Br3GeH4N (No. 146) by HSE06+BSE => median of the optical transition energies 5.316 eV
CaGeMg (No. 189), +2.4% uniaxial strain along [0001], other dimensions held by SOGGA11 => median of the optical transition energies 2.192 eV, elastic strain energy 3.050 meV/atom, uniaxial stress (tension positive) 1.933 GPa
Kr (Fm-3m) by MVS => median of the optical transition energies 14.54 eV
CdHg3S4 (No. 215) by TASK => median of the optical transition energies 4.804 eV
Ir8S7Te5 (No. 1), +2.4% biaxial strain in the (001) plane by LAK => median of the optical transition energies 2.311 eV, elastic strain energy 17.21 meV/atom, mean in-plane stress σ_∥ (positive = tensile) 5.557 GPa
As4BaCaZn4 (No. 65) by DFT-r2SCAN => median of the optical transition energies 3.622 eV
α-O2Se, at 4.5 GPa by r2SCAN+D4 => median of the optical transition energies 7.302 eV
BrClCsO8Rb (No. 160) by DFT-r2SCAN => median of the optical transition energies 12.17 eV
O4SeZn (No. 88), +1.5% uniaxial strain along [100] by rev-vdW-DF2 => median of the optical transition energies 8.250 eV
Cd2Pb3S3Se2 (R-3m) by DFT-PBEsol => median of the optical transition energies 3.005 eV
Sr2TeI2 (P-3m1) by HSE06+BSE => median of the optical transition energies 5.574 eV
PtN2O2 (R-3m), -2.4% uniaxial strain along [1-100] by rev-vdW-DF2 => median of the optical transition energies 4.827 eV, elastic strain energy 4.713 meV/atom, uniaxial stress (tension positive) -4.144 GPa